First-principles data

Compound & Symmetry & Case & Method & Remark & Result & experiment \\
\hline
ordered In$_{0.625}$Al$_{0.375}$As & Cm, no. 8 & neutral missing indium atom (site 4 of 5), 32-site supercell & r²SCAN & - & computed maximum bandgap in the neighbourhood of the Fermi energy 0.833 eV; computed energy of the lowest unoccupied state relative to the highest occupied state 0.000 eV & - \\
YTl$_2$GaI$_6$ & R3, no. 146 & neutral yttrium-on-thallium antisite (site 1 of 2), 30-site supercell & PBEsol & - & computed maximum bandgap in the neighbourhood of the Fermi energy 1.741 eV; computed energy of the lowest unoccupied state relative to the highest occupied state 0.322 eV & - \\
ordered Cd$_{0.25}$Zn$_{0.75}$S$_{0.25}$Te$_{0.75}$ & Pm, no. 6 & gold replacing cadmium, on 1 of 4 sublattice sites & rev-vdW-DF2 & - & computed maximum bandgap in the neighbourhood of the Fermi energy 0.712 eV; computed energy of the lowest unoccupied state relative to the highest occupied state 0.000 eV & - \\
weissbergite (thallium antimony sulfide) & - & phosphorus replacing sulfur (site 4 of 4), on 1 of 16 sublattice sites & HSE06 & - & computed maximum bandgap in the neighbourhood of the Fermi energy 0.922 eV; computed energy of the lowest unoccupied state relative to the highest occupied state 0.000 eV & undoped TlSbS2 (P-1): band gap = 1.67 eV (direct) \\
ordered Mg$_{0.375}$Hg$_{0.125}$Zn$_{0.5}$Te & P3m1, no. 156 & copper replacing zinc (site 1 of 4), on 1 of 12 sublattice sites & HSE06 & doubtful: the run may have ended in a false, metastable or unconverged electronic or spin state & computed maximum bandgap in the neighbourhood of the Fermi energy 1.399 eV; computed energy of the lowest unoccupied state relative to the highest occupied state 0.000 eV; net spin magnetisation per cell 0.000 μ_B; maximum atom-resolved spin moment 0.039 μ_B & - \\
MgS & Pmmn & neutral Mg vacancy (site 2 of 2), 72-atom cell & HSEsol & - & computed maximum bandgap in the neighbourhood of the Fermi energy 3.083 eV; net spin magnetisation per cell 2 μ_B; maximum atom-resolved spin moment 0.484 μ_B & - \\
CdZnSnSe$_4$ & I-4, no. 82 & neutral oxygen interstitial, 35-site supercell & HSE06 & - & computed maximum bandgap in the neighbourhood of the Fermi energy 1.853 eV; computed energy of the lowest unoccupied state relative to the highest occupied state 1.853 eV & - \\
NaH$_4$AsO$_5$ & P2$_1$/m, no. 11 & silicon replacing arsenic, on 1 of 4 sublattice sites & HSE06 & - & computed maximum bandgap in the neighbourhood of the Fermi energy 3.365 eV; computed energy of the lowest unoccupied state relative to the highest occupied state 2.799 eV; net spin magnetisation per cell 1 μ_B; maximum atom-resolved spin moment 0.696 μ_B & - \\
keatite (SiO2) & P43212 & Fe substituting for Si (site 1 of 2), 1 in 12 & DD-r2SCANH & doubtful & computed maximum bandgap in the neighbourhood of the Fermi energy 4.106 eV & undoped SiO2 (hexagonal, P3121): band gap = 8.9 eV (direct) \\
Mg2AgGaSe4 & I-42m & Au substituting for Ag, 1 in 8 & optB88-vdW & - & computed maximum bandgap in the neighbourhood of the Fermi energy 1.357 eV; computed energy of the lowest unoccupied state relative to the highest occupied state 1.357 eV & - \\
tetragonal SrHfO3 & I4/mcm & Rb substituting for Sr, 1 in 8 & PBEsol & - & computed maximum bandgap in the neighbourhood of the Fermi energy 4.136 eV; computed energy of the lowest unoccupied state relative to the highest occupied state 0.000 eV & undoped SrHfO3 (cubic perovskite, Pm-3m): band gap = 6.1 eV \\
In3GaPAs3 & P1 & C substituting for As (next to 4 In), 1 in 12 & HSE06 & - & computed maximum bandgap in the neighbourhood of the Fermi energy 0.701 eV; computed energy of the lowest unoccupied state relative to the highest occupied state 0.000 eV & - \\
LiCl2 & P-1 & neutral Cl vacancy (1-fold site), 24-atom cell & GW (G0W0@HSE06) & doubtful & computed maximum bandgap in the neighbourhood of the Fermi energy 4.667 eV & - \\
YSc4In3N8 & P2/m & P substituting for N (next to 4 In and 2 Sc), 1 in 16 & PBEsol & - & computed maximum bandgap in the neighbourhood of the Fermi energy 0.654 eV; computed energy of the lowest unoccupied state relative to the highest occupied state 0.654 eV & - \\
HgZn7S8 & Cm & neutral Cu interstitial, 32-atom cell & LDA & - & computed maximum bandgap in the neighbourhood of the Fermi energy 1.003 eV; computed energy of the lowest unoccupied state relative to the highest occupied state 0.000 eV & - \\
Y2H2ClI3 & P3m1 & neutral I-on-Cl antisite, 32-atom cell & HISS & - & computed maximum bandgap in the neighbourhood of the Fermi energy 4.230 eV; computed energy of the lowest unoccupied state relative to the highest occupied state 4.230 eV & - \\
B$_2$NP & R3m, no. 160 & neutral boron-on-phosphorus antisite (site 2 of 2), 32-site supercell & r²SCAN & - & computed maximum bandgap in the neighbourhood of the Fermi energy 0.479 eV; computed energy of the lowest unoccupied state relative to the highest occupied state 0.000 eV & - \\
K$_2$TlInO$_4$ & P2/m, no. 10 & gallium replacing indium, on 1 of 4 sublattice sites & PBE0 & - & computed maximum bandgap in the neighbourhood of the Fermi energy 3.302 eV; computed energy of the lowest unoccupied state relative to the highest occupied state 3.302 eV & - \\
Mg3BN3 & P63/mmc & - & HSE06 & - & computed maximum bandgap in the neighbourhood of the Fermi energy 2.591 eV; computed energy of the lowest unoccupied state relative to the highest occupied state 2.591 eV & - \\
AgVO$_3$ (silver metavanadate) & P1, no. 1 & niobium replacing vanadium (site 3 of 4), on 1 of 8 sublattice sites & HSE06 & doubtful: the cells may differ in a second way, such as a distortion that only some of them made, so their differences needn't come from the stated change & computed maximum bandgap in the neighbourhood of the Fermi energy 3.267 eV; computed energy of the lowest unoccupied state relative to the highest occupied state 3.267 eV & - \\
Cs$_2$GeSe$_4$ & P-1, no. 2 & neutral missing selenium atom (site 1 of 3), 28-site supercell & r²SCAN & - & computed maximum bandgap in the neighbourhood of the Fermi energy 1.897 eV; computed energy of the lowest unoccupied state relative to the highest occupied state 1.897 eV & - \\
AgTaO$_3$ (silver tantalate) & R-3c, no. 167 & niobium replacing tantalum, on 1 of 8 sublattice sites & HSE06 & - & computed maximum bandgap in the neighbourhood of the Fermi energy 3.136 eV; computed energy of the lowest unoccupied state relative to the highest occupied state 3.136 eV & - \\
NaBiZr$_2$O$_6$ & R3, no. 146 & - & r2SCAN+D3(BJ) & - & computed maximum bandgap in the neighbourhood of the Fermi energy 3.644 eV; computed energy of the lowest unoccupied state relative to the highest occupied state 3.644 eV & - \\
calcium titanate-type magnesium aluminate & - & tungsten replacing magnesium, on 1 of 6 sublattice sites & mBEEF & - & computed maximum bandgap in the neighbourhood of the Fermi energy 3.803 eV; computed energy of the lowest unoccupied state relative to the highest occupied state 1.228 eV & - \\